First-principles data

(100) tetragonal BaMg2AgZn surface (No. 107), d_slab = 6.8 Å by HISS → E_vac − E_F 3.06 eV